Computed values

| Compound | Space group | Case | Functional | Remark | Result |
|---|---|---|---|---|---|
| the reaction Al(N(CH3)2)2(acac)* → Al(N(CH3)2)2* + acac* on Al/Cu-terminated θ-CuAl2(101) | - | acac: acetylacetonate | rev-vdW-DF2 | the surface itself rearranges | Al-O bond length in the transition state (breaking bond) 2.40 angstrom; transition-state imaginary-mode wavenumber with immobile slab atoms, sign dropped 113 cm^-1; net Bader charge on the adsorbate in the activated complex -0.76 e; E_ZPE(TS) − E_ZPE(IS) -0.07 eV |
| In-Ga-Zn oxide (amorphous, 3:2:1 metal atomic ratio) | - | O atom (bonded to 2 In and 2 Ga at 1.84 to 2.26 Å), defect-free, quenched sample 3 | HSE06 on r2SCAN geometries | such values missed their lab check; a learned potential made the glass | ¹⁷O NMR quadrupolar coupling parameter C_Q -2.16 MHz |
| titanium disilicide (TiSi2) | Fddd, #70 | Be substituting for Ti | RPBE on r2SCAN geometries | not checked against measurements | solution energy of Be relative to bulk Be and bulk Ti 3.66 eV |
| pseudomorphic Al0.25Ga0.75As on GaAs(001) | - | Al atom (bonded to 4 As at 2.44 to 2.47 Å; 3.2 Å from the defect's centre; 3.5 Å into the Al0.25Ga0.75As from the interface) at interstitial H (charge +1; 5.6 Å into the Al0.25Ga0.75As from the interface) in a stack | HSE | one small model of the interface; the alloy is an ordered stand-in | IAO partial charge on Al in the ground state 0.30 e |
| layered hexagonal (held flat) AlN with Ca on 8.33% of the cation sites and Hf on 8.33% of the cation sites | - | clamped to the wurtzite phase's (0001) plane at +1% biaxial strain, one quasi-random Al40Ca4Hf4N48 cell | HSE06 on r2SCAN+rVV10 geometries | not checked against measurements | E_VBM − E_VBM(wurtzite film), aligned at the anions 0.84 eV; CBM relative to the wurtzite film's CBM (anion-aligned) 0.04 eV |
| reaction Ru(C6H6)(chd)* → Ru(cyclo[CCHCHCHCHCH])(chd)* + H* on Ru(10-15) precovered with 5.9 O per nm² | - | 1.69 nm² cell, chd: 1,3-cyclohexadiene | harmonic transition-state theory on optB88-vdW//rev-vdW-DF2 | the same calculation in rev-vdW-DF2 missed its lab check on clean surfaces' barriers; the layer rearranges into a higher form than its reference, and a lower one may exist; an adsorbate's ring lies on the surface, and has nearly left its metal; the search may have missed a lower arrangement of the layer; may be too fast, as any rise to the separated fragments isn't counted | log10(kf/s⁻¹) at 200 °C 8.1; log10(kf/s⁻¹) at 300 °C 9.0; log10(kf/s⁻¹) at 400 °C 9.6 |
| the reaction HCOOH* → HCO* + OH* on Ir(211) precovered with 1.6 (MeCp) per nm² | - | 1.82 nm² cell | optB88-vdW//rev-vdW-DF2 | not checked against measurements | ΔrE for separately adsorbed species -0.85 eV |
| In-Ga-Zn oxide (amorphous, 3:1:1 metal atomic ratio) | - | O atom (bonded to 2 In and 2 Ga; 3.39 Å from the defect) at an O vacancy holding two H (charge +2; as one H on metal and a hydroxyl; the missing O was bonded to 4 In; nearest metals In at 2.1 Å, In at 2.5 Å, In at 2.6 Å, In at 3.1 Å and In at 3.7 Å) | r²SCAN | not checked against measurements; a learned potential made the glass; without the cell's charged background, about 0.2 eV higher per unit of positive charge; with the core hole its sign may differ | initial-state O 1s core-level shift (CLS) from the mean O binding energy in the defect-free film 0.43 eV; initial-state O 1s core-level binding energy shift relative to the same atom in the defect-free structure 0.02 eV |
| oxidation of the Ge–Ge bond in the Ge model cluster GeH2(GeH3)-GeH3 by aqueous H2O2 | - | 2 further explicit waters, etchant at 1 mol/L, one-step oxidation | PBE0-D3(BJ)/SMD//B3LYP-D4 | this method missed its lab check | free energy of the pre-reaction complex with respect to the isolated reactants at 25 °C 25.2 kJ/mol; Gibbs energy of the transition state relative to the separated reactants (2 Ge-O bonds form, Ge-Ge breaks and O-O breaks, 25 °C) 160.0 kJ/mol; product-complex free energy at 25 °C, referenced to the free reactants -317.1 kJ/mol |
| decomposition of RhCl(CO)2* to RhCl(CO)* + CO* on the (110) face of RhAl terminated by both aluminum and rhodium and carrying 15.8 Al adatoms per square nanometer | - | 1.01 nm² cell | RPBE//rev-vdW-DF2 | the barrier may be far too high, as the path may not begin at the reactant's lowest pose; the saddle has no imaginary mode on a rigid slab; the surface itself rearranges | energy of the activated complex relative to the reactant in the gas phase -2.38 eV |
| a-InGaO (In:Ga = 1:5) | - | O atom (bonded to 4 Ga at 1.91 to 2.07 Å), defect-free, quenched sample 7 | r²SCAN | such values missed their lab check; a learned potential made the glass | ¹⁷O NMR quadrupolar coupling parameter C_Q 2.96 MHz; η (EFG) 0.44 |
| bare Au(111) substrate | - | ordered monolayer of the phosphonic acid C11H25O3P (R-PO(OH)2 → RPO3H* + ½ H2, R = undecyl), 3.92 molecules per nm², 2 per cell | rev-vdW-DF2 | this kind of calculation missed its lab check; such changes were mostly too negative; without the herringbone reconstruction | work function change upon coating -0.61 eV |
| In-Ga-Zn oxide (amorphous, 5:1:6 metal atomic ratio) | - | O atom (neighbours Ga at 1.86 Å (which has 4 O), Zn at 2.01 Å (4 O), Zn at 2.04 Å (4 O), In at 2.23 Å (4 O); 3.32 Å from the defect) at an O vacancy with one H 3.3 Å away (charge -1; as H on metal; the missing O was bonded to 2 In and 2 Zn; the metals nearest to the vacant site are In at 1.6 Å, Zn at 1.8 Å, Zn at 2.0 Å, Zn at 2.3 Å and Zn at 3.6 Å) | r²SCAN | not checked against measurements; a learned potential made the glass; it may ionize in a larger cell; metals trap two of the electrons, and in HSE06 such forms are almost never as stable as charge +1; without the cell's charged background, about 0.2 eV higher per unit of positive charge; with the core hole its sign may differ | initial-state O 1s core-level shift (CLS) from the mean O binding energy in the defect-free film 0.17 eV; initial-state O 1s core-level binding energy shift relative to the same atom in the defect-free structure 0.81 eV |
| α-quartz SiO2 | P3221 | N on O's site next to interstitial Na, in its lowest form at each charge | HSE | the supercell may bias an open shell's anisotropy; not checked against measurements | minimum principal component of the elastic dipole tensor, charge state +1, Fermi level at the valence band maximum (positive for expansion) 0.5 eV; intermediate principal value of the elastic dipole tensor (positive = expansive) for charge state +1, Fermi level at the VBM 2.0 eV; largest principal elastic dipole component, q = +1, Fermi level referenced to and set at the VBM (positive sign for lattice dilation) 7.3 eV |
| α-quartz germanium(IV) oxide | P3_121, #152 | Hf–H complex (Hf_Ge–H_i), charge +1, atom: O with 1 H at 1.02 Å, 1 Ge at 1.83 Å and 1 Hf at 2.08 Å, 1.0 Å from the defect | PBEsol ΔSCF on r2SCAN geometries | such values missed their lab check | O 1s BE shift vs. pristine crystal 2.24 eV |
| gas-phase dissociative ionization e⁻ + La(NMe2)3 → La(NMe2)2⁺ + NMe2 + 2 e⁻ | - | - | PBE0-D3(BJ)//ωB97X-D3(BJ) | not checked against measurements | thermochemical reaction threshold ΔE(0 K) 7.87 eV |
| In-Ga-Zn oxide (amorphous, 2:1:3 metal atomic ratio) | - | O atom (bonded to 2 In and 2 Zn at 1.94 to 2.28 Å), defect-free, quenched sample 6 | HSE06 on r2SCAN geometries | such values missed their lab check; a learned potential made the glass | ¹⁷O NMR quadrupolar coupling parameter C_Q 1.63 MHz |
| cubic diindium trioxide | - | Mg–vacancy complex (Mg_In–V_O), on the In site with 6 O neighbours at a mean 2.19 Å, net spin 1 μB at charge +2 and 0 μB at charge +1, in a metastable form at charge +1 | r²SCAN | one charge would lose its carrier to a band; depends on the cell's size; from an extrapolated curve; such barriers missed their lab check, and real ones can be far lower | classical electron capture barrier at charge +2 from the configuration coordinate diagram 1.12 eV; electron capture barrier from Marcus theory (initial charge state +2) 1.94 eV |
| O vacancy with added F near the amorphous Al2O3/amorphous SiO2 interface | - | 1.7 Å into the amorphous SiO2 from interface 1 | r²SCAN | one site in one model; not checked against measurements | F binding energy relative to interstitial F 4.7 Å into a-SiO2, positive if bound, EF at the VBM of a-Al2O3 4.20 eV; binding energy versus interstitial F 4.7 Å into amorphous SiO2, positive if bound, EF at the center of the a-Al2O3 band gap 3.42 eV |
| β-Si3N4(10-10) terminated by 4.5 NH2 and 4.5 NH per nm², after substitution of 1.5 NH2 per nm² by F | - | reaction NH2(surface) + 1/2 F2(g) → F(surface) + 1/2 N2(g) + H2(g), 1.32 nm² cell | rev-vdW-DF2//r2SCAN+rVV10 | not checked against measurements | mean reaction energy between zero coverage and this coverage -2.93 eV |
| pentatitanium trisilicide (Ti5Si3) | P6_3/mcm, #193 | Mn5Si3-type structure, in shear on (01-10) along [0001], other stresses relaxed | RPBE | not checked against measurements | engineering shear strain γ at the ideal shear strength 23.5 % |
| bare α-Al2O3(0001) | - | P atom (bonded to 3 Cl, and to Al of the surface) of intact adsorbed PCl3, coverage 0.73 per nm² | PBEsol ΔSCF on r2SCAN+rVV10 geometries | its lab check passed, but had no case like this; at best metastable, as a reacted form is lower; less sure, as electrons probably drifted into a level that the hole pulls down | P 2p3/2 binding energy (referenced to the vacuum level of the adsorbate-free surface, calibrated to one measured line) 139.24 eV |
| a-GaZnO (Ga:Zn = 2:1) | - | Ga atom (neighbours O at 1.83, 1.86 and 1.87 Å; H at 1.57 Å; nearest metal Ga at 2.98 Å; 1.57 Å from the defect) at an O vacancy holding one H (charge -1; as H on metal; the missing O was bonded to 2 Ga and 1 Zn; nearest metals Ga at 1.7 Å, Zn at 2.0 Å, Ga at 2.5 Å, Zn at 3.0 Å and Ga at 3.1 Å) | HSE06 on r2SCAN geometries | such values missed their lab check; a learned potential made the glass; metals trap two of the electrons | NQCC C_Q for Ga-71 16.3 MHz; η (EFG) 0.61 |
| a free-standing (-111) film of 6 cation layers cut from monoclinic (P21/c) ZrO2 | - | bare, doped with 2 Sc for Zr and 1 O vacancy per 44 Å² cell, dopants in the outermost cation layer | LDA on r2SCAN+rVV10 geometries | the same calculation in r2SCAN+rVV10 missed its lab check | Sc segregation energy relative to the central layer of the film, negative for favorable segregation -0.649 eV per Sc |